DFT results

Within r2SCAN meta-GGA, Sc5MgIn2 (space group Amm2) is found to have a V/N of 22.9 Å^3/atom.
Within r2SCAN meta-GGA, triclinic Li6AsS5At (space group P1) is found to have a V/N of 21.1 Å^3/atom.